{"compound": "CHF3(ads) on a-InGaZnO4, OH site density 6.9 /nm²", "system": "intact molecule, surface coverage 0.86 nm^-2", "method": "r2SCAN+rVV10", "remark": "one small patch, and a learned potential made the glass; the surface is metastable, as it has a lower form", "net Bader charge of the adsorbate [e]": -0.03, "E_vac(after adsorption) − E_vac(before adsorption) [eV]": -0.07}